First-principles data

[PBEsol] ZrCdZn₂ (F-43m, cubic): density of electronic states g(E) within roughly 0.2 eV on either side of the Fermi level = 0.375 states/eV per atom, mean carrier speed at the Fermi energy = 4.805 10⁵ m/s, Voigt–Reuss–Hill shear modulus = 19.53 GPa, Hill-averaged Young's modulus = 55.04 GPa, elastic modulus C11 = 117.0 GPa, elastic modulus C12 = 92.64 GPa
[LDA] YZn₂Ge (P4/mmm, tetragonal), +0.8% (001) biaxial strain: density of electronic states g(E) within roughly 0.2 eV on either side of the Fermi level = 0.275 states/eV per atom, mean carrier speed at the Fermi energy = 9.090 10⁵ m/s, E(ε) − E(0) = 1.696 meV per atom, average in-plane normal stress (+ tensile, − compressive) = 1.865 GPa
[PBEsol] ordered Ba₀.₅Sr₀.₅GaGe (P4mm, tetragonal): density of electronic states g(E) within roughly 0.2 eV on either side of the Fermi level = 0.414 states/eV per atom, unscreened plasma energy averaged over polarisation directions = 4.834 eV, ab-plane unscreened plasma frequency = 5.841 eV, free-carrier plasma energy in the c direction = 1.370 eV, direction-averaged ρλ = 18.88 10⁻¹⁶ Ω m², in-plane ρλ product = 13.41 10⁻¹⁶ Ω m²
[r2SCAN] ScIn2Al (I-4m2): density of electronic states g(E) within roughly 0.2 eV on either side of the Fermi level = 0.526 states/eV per atom, mean carrier speed at the Fermi energy = 6.963 10⁵ m/s
[PBEsol] Re₂CoSn₃ (Cmmm, orthorhombic): density of electronic states g(E) within roughly 0.2 eV on either side of the Fermi level = 0.859 states/eV per atom, Voigt–Reuss–Hill shear modulus = 69.30 GPa, Hill-averaged Young's modulus = 182.4 GPa, Poisson's ratio (Hill) = 0.316, longitudinal sound velocity vl (polycrystalline) = 4.732 km s⁻¹, S-wave velocity of the polycrystalline material = 2.455 km s⁻¹
[LDA] Mg₆ZnAl (Pm-3, cubic) (remark: doubtful): density of electronic states g(E) within roughly 0.2 eV on either side of the Fermi level = 0.310 states/eV per atom
[LDA (VWN)] Nb3Te2 (I4/mmm), +1% biaxial strain in the (001) plane: density of electronic states g(E) within roughly 0.2 eV on either side of the Fermi level = 0.535 states/eV per atom
[r2SCAN] CdY₂ScN (P4/mmm, tetragonal), keeping the MgY₂ScN lattice: density of electronic states g(E) within roughly 0.2 eV on either side of the Fermi level = 0.616 states/eV per atom, unscreened plasma energy averaged over polarisation directions = 2.016 eV, ab-plane unscreened plasma frequency = 1.755 eV, free-carrier plasma energy in the c direction = 2.457 eV, direction-averaged ρλ = 27.49 10⁻¹⁶ Ω m², in-plane ρλ product = 35.02 10⁻¹⁶ Ω m²
[OFR2] ordered ZrSSe₀.₅Te₀.₅ (P3m1, trigonal), +1% (0001) biaxial strain: density of electronic states g(E) within roughly 0.2 eV on either side of the Fermi level = 0.244 states/eV per atom
[HSE06] Ca₂La₄Sn₂AsN (I4/mmm, tetragonal): density of electronic states g(E) within roughly 0.2 eV on either side of the Fermi level = 0.463 states/eV per atom
[optPBE-vdW] Ru₂Co (P6₃/mmc, hexagonal), keeping the Fe₂Co lattice: density of electronic states g(E) within roughly 0.2 eV on either side of the Fermi level = 1.372 states/eV per atom, degree of spin polarisation around EF = 6.86 %, max. atomic spin moment ms = 0.586 μB
[r2SCAN] Ir₅Al₄Ge (P4/mmm, tetragonal), uniaxial strain ε = +2% along [110]: density of electronic states g(E) within roughly 0.2 eV on either side of the Fermi level = 0.319 states/eV per atom
[r2SCAN] NbIrAgAl (F-43m, cubic): density of electronic states g(E) within roughly 0.2 eV on either side of the Fermi level = 0.282 states/eV per atom, mean carrier speed at the Fermi energy = 1.734 10⁵ m/s
[HSE06] ZrAu2Al (P63/mmc): density of electronic states g(E) within roughly 0.2 eV on either side of the Fermi level = 0.366 states/eV per atom
[r2SCAN+SOC] TiAuZnAl (Pmmm, orthorhombic): density of electronic states g(E) within roughly 0.2 eV on either side of the Fermi level = 0.516 states/eV per atom, mean carrier speed at the Fermi energy = 4.670 10⁵ m/s
[vdW-DF-C09] ScIrAg6 (Fm-3m) (remark: doubtful): density of electronic states g(E) within roughly 0.2 eV on either side of the Fermi level = 0.534 states/eV per atom
[PBEsol] Pd2CuAl4 (P4/mmm): density of electronic states g(E) within roughly 0.2 eV on either side of the Fermi level = 0.282 states/eV per atom, Voigt–Reuss–Hill shear modulus = 48.27 GPa, Hill-averaged Young's modulus = 129.6 GPa, elastic modulus C11 = 219.3 GPa, elastic modulus C12 = 68.06 GPa, elastic modulus C13 = 120.6 GPa
[r2SCAN] ordered PbGe₀.₅Sn₀.₅ (P3m1, trigonal), -2.4% (0001) biaxial strain: density of electronic states g(E) within roughly 0.2 eV on either side of the Fermi level = 0.149 states/eV per atom, E(ε) − E(0) = 10.25 meV per atom, average in-plane normal stress (+ tensile, − compressive) = -2.081 GPa
[r2SCAN+SOC] HfPb (Cmcm, orthorhombic): density of electronic states g(E) within roughly 0.2 eV on either side of the Fermi level = 0.496 states/eV per atom, mean carrier speed at the Fermi energy = 2.946 10⁵ m/s
[r2SCAN] TiRhCo4 (F-43m) (remark: doubtful): density of electronic states g(E) within roughly 0.2 eV on either side of the Fermi level = 0.824 states/eV per atom, degree of spin polarisation around EF = -48.06 %, max. atomic spin moment ms = 1.880 μB
[HSE06] Mo₂GaC MAX phase, uniaxial strain ε = -2% along [1-100]: density of electronic states g(E) within roughly 0.2 eV on either side of the Fermi level = 0.427 states/eV per atom, E(ε) − E(0) = 4.032 meV per atom, axial stress under uniaxial loading (tensile positive) = -5.389 GPa
[optB86b-vdW] NbZn₂Mg (P4/mmm, tetragonal): density of electronic states g(E) within roughly 0.2 eV on either side of the Fermi level = 0.465 states/eV per atom, mean carrier speed at the Fermi energy = 4.340 10⁵ m/s
[LDA] Zr3NiO (Cmcm), +1.5% biaxial strain in the (010) plane: density of electronic states g(E) within roughly 0.2 eV on either side of the Fermi level = 0.695 states/eV per atom
[r2SCAN] Ti3Nb2Au (P4/mmm): density of electronic states g(E) within roughly 0.2 eV on either side of the Fermi level = 1.347 states/eV per atom, unscreened plasma energy averaged over polarisation directions = 4.861 eV, ab-plane unscreened plasma frequency = 5.484 eV, free-carrier plasma energy in the c direction = 3.278 eV, direction-averaged ρλ = 7.267 10⁻¹⁶ Ω m², in-plane ρλ product = 5.748 10⁻¹⁶ Ω m²